Simulation summary

* YInSn₂Cl₈ (space group P1̄): r²SCAN+rVV10 mean atomic volume 29.6 Å³/atom
* KIrCl₆ (space group F4̄3m): r²SCAN+rVV10 μ0M 0.11 T, spin polarization at EF -100 %
* MnGa₂Cl₈ (space group Pc): r²SCAN+U+rVV10 stiffness matrix element C44 8.5 GPa, stiffness matrix element C55 9.4 GPa, stiffness matrix element C66 7.3 GPa, stiffness matrix element C15 2.1 GPa, stiffness matrix element C25 -1.3 GPa, stiffness matrix element C35 -0.4 GPa
* Ge2SeS (space group P21/m): r²SCAN+rVV10 stiffness matrix element C44 19.8 GPa, stiffness matrix element C55 17.5 GPa, stiffness matrix element C66 41.0 GPa, stiffness matrix element C15 0.2 GPa, stiffness matrix element C25 0.3 GPa, stiffness matrix element C35 0.3 GPa
* Ba2AgGe3 (space group Fmmm): r²SCAN solar energy absorption of an opaque layer 57 %, visible transmittance T_vis at a film thickness of 10 nm 31 %, energy width ΔE of the hyperbolic window 0.00 eV, mean imaginary dielectric constant ε₂ due to interband transitions at wavelengths of 800 to 2500 nm 17
* Sr₂YHfO₆ (space group P2₁/c): r²SCAN modulus of rigidity (G) 59.6 GPa, modulus of elasticity 155 GPa, Poisson's ratio ν 0.30, density 6.09 g/cm³, hydrostatic bulk modulus 129 GPa, universal anisotropic index 0.09
* SrFeRuO₆ (space group P312): r²SCAN+U hydrostatic pressure coefficient of the energy gap 10.8 meV/GPa, computed dE_g/d ln V -1.06 eV, computed change in the smallest direct energy gap per unit volumetric strain -1.05 eV, slope of ln(magnetic moment) vs. ln(volume) 0.60, hydrostatic bulk modulus 97.9 GPa
* Rb₂SrPuBr₆ (space group P2₁/c): r²SCAN+U μ0M 0.18 T